DFT results

crystal, space group, method, L*, color coordinate a*, b* coordinate in CIELAB colour space, CIELAB chroma C*
Zr4RuCu, "Cmmm, #65", r2SCAN meta-GGA, 81, 0.00, 2, 2